Calculated properties

Compound; System; Functional; Remark; Threshold energy for recoil ejection [eV]; Ratio of the recoil energy threshold to the removal energy with atoms held fixed
initially bare Si(100), with buckled dimers (p(2×2)), then modified (added Br: 8.5 per nm²); recoil ejection of SiBr3 from the surface, kick along the outward normal to the group SiBr3 as a whole, which has 1 Si-Si bond to the surface and whose Si lies 1.48 Å below the highest atom, 1.18 nm² cell at 0 K; r2SCAN molecular dynamics; "this method missed its lab check on differences between elements' cohesive energies; may be off, as the trajectory didn't conserve energy well; the threshold for a recoil of one of its atoms alone could be quite different"; 2.58; 1.10